{"formula": "amorphous HfO2 with 6.7 OH per nm²", "case": "reaction [CH3S]* + HfCl4 → Cl* + [CH3S]HfCl3 at a full inhibitor layer of methanethiol (bound by MeSH + OH* → CH3S* + H2O; 3.3 per nm²), less one molecule per cell,, 1.19 nm² cell", "xc": "HSE06-D3(BJ)//r2SCAN+rVV10", "remark": "not checked against measurements; from a constrained structure, not a true saddle; one patch of a glass that a learned potential made; the true top may be higher", "E_TS − E(separated reactants) [eV]": -1.13}
{"formula": "bare (100) face of TiN", "case": "Mo(CO)6 adsorbed on a full inhibitor layer of benzaldehyde (bound by benzaldehyde → benzaldehyde*; 2.2 per nm²), surface cell area 1.78 nm²", "xc": "rev-vdW-DF2//r2SCAN+rVV10", "remark": "not checked against measurements; its electronic state is in doubt", "energy of molecular adsorption, with negative values meaning bound [eV]": -0.59}
{"formula": "disordered RuO2 layer on Ru(0001), with 3.8 OH per nm² (a model of ruthenium's native oxide)", "case": "reaction O-H* + Ru(EtCp)2 → O-Ru(EtCp)* + EtCpH (Ru(EtCp)2 = bis(ethylcyclopentadienyl)ruthenium) at a full inhibitor layer of acetic acid (bound by AcOH + OH* → C2H3O2* + H2O; 3.8 per nm²), less one molecule per cell,, 1.57 nm² cell, gas at 10 Pa", "xc": "transition-state theory on r2SCAN+rVV10", "remark": "not checked against measurements; one patch of a glass that a learned potential made; the reference layer relaxed to a lower form; with estimated vibrations", "Arrhenius activation energy of the reaction from the adsorbed state at 250 °C [eV]": 2.01, "log10 of the prefactor of the reaction from the adsorbed state in s⁻¹ at 250 °C": 12.6, "lg(k/s⁻¹) for the reaction starting from the adsorbed state, 250 °C": -6.7, "log10 of the reverse rate constant in s⁻¹ at 250 °C": 3.7, "Arrhenius activation energy of the gaseous product's desorption step, 250 °C [eV]": 1.00, "log₁₀ of the Arrhenius prefactor for desorption of the gaseous reaction product, in s⁻¹, at 250 °C": 19.0}
{"formula": "bare Cu(100)", "case": "tricarbonyl(trimethylenemethane)ruthenium adsorbed on a full inhibitor layer of (dimethylamino)trimethylsilane (bound by SiMe3(NMe2) → SiC5H14N* + ½ H2; 2.0 per nm²), less one molecule per cell,, 1.01 nm² cell", "xc": "rev-vdW-DF2//r2SCAN+rVV10", "remark": "not checked against measurements", "energy of molecular adsorption, with negative values meaning bound [eV]": -0.79}
{"formula": "methylated amorphous SiO2 (a model of SiOCH), with 2.8 Si-CH3 and 1.4 OH per nm², carrying the product of O-H* + Ru(dmpd)2 → O-Ru(dmpd)* + Hdmpd", "case": "reaction Ru(dmpd)* + H2 → RuH* + Hdmpd, A = 1.45 nm², P = 10 Pa", "xc": "transition-state theory on r2SCAN+rVV10", "remark": "not checked against measurements; a spin crossing wasn't calculated; one patch of a glass that a learned potential made; the precursor's own reaction is doubtful; the slab may have a lower form", "Arrhenius activation energy of the reaction from the adsorbed state at 250 °C [eV]": 0.25, "log10 of the prefactor of the reaction from the adsorbed state in s⁻¹ at 250 °C": 12.5, "lg(k/s⁻¹) for the reaction starting from the adsorbed state, 250 °C": 10.2, "log10 of the reverse rate constant in s⁻¹ at 250 °C": 12.1, "log10 of forward reaction events per site per second at 250 °C, disregarding the reverse reaction": 4.2}
{"formula": "bare TiC(100)", "case": "reaction Ru(EtCp)2 → Ru(EtCp)* + EtCp* (Ru(EtCp)2 = bis(ethylcyclopentadienyl)ruthenium), 1.21 nm² cell, gas at 10 Pa", "xc": "transition-state theory on r2SCAN+rVV10", "remark": "this method missed its lab check on sticking probabilities; a structure isn't fully relaxed; crowded by its periodic images; with estimated vibrations", "base-10 logarithm of the per-site net rate in s⁻¹ at 150 °C, assuming no competing reactions": -16.0, "base-10 logarithm of the per-site net rate in s⁻¹ at 250 °C, assuming no competing reactions": -13.2, "base-10 logarithm of the per-site net rate in s⁻¹ at 350 °C, assuming no competing reactions": -11.2, "base-10 logarithm of the per-site net rate in s⁻¹ at 450 °C, assuming no competing reactions": -10.2}
{"formula": "amorphous Al2O3 with 7.2 OH per 100 Å² of surface", "case": "reaction O-H* + MoCl5 → O-MoCl4* + HCl at a full inhibitor layer of phenylphosphonic acid (bound by PhPO3H2 + OH* → PC6H6O3* + H2O; 3.6 per nm²), less one molecule per cell,, A = 1.11 nm², P = 10 Pa", "xc": "transition-state theory on rev-vdW-DF2//r2SCAN+rVV10", "remark": "not checked against measurements; one patch of a glass that a learned potential made; the slab has a lower form; with estimated vibrations", "Arrhenius activation energy of the reaction from the adsorbed state at 400 °C [eV]": 1.22, "lg(k/s⁻¹) for the reaction starting from the adsorbed state, 400 °C": 4.1, "log10 of the reverse rate constant in s⁻¹ at 400 °C": 12.8, "log10 of the reactive sticking coefficient at 400 °C": -8.8}
{"formula": "pristine W(110)", "case": "reaction HfCl4 → HfCl3* + Cl* at a full inhibitor layer of imidazole (bound by imidazole → C3H3N2* + ½ H2; 6.1 per nm²), surface cell area 1.48 nm²", "xc": "r2SCAN+rVV10", "remark": "not checked against measurements; the inhibitors move aside, over an unknown barrier", "E_TS − E(separated reactants) [eV]": 0.39, "activation energy E_a referenced to the adsorbed state [eV]": 1.54, "inhibitor-induced shift in transition-state energy (inhibited minus uninhibited surface, each at its best site) [eV]": 3.41, "reaction energy to the adsorbed products, relative to the separated reactants [eV]": 0.35}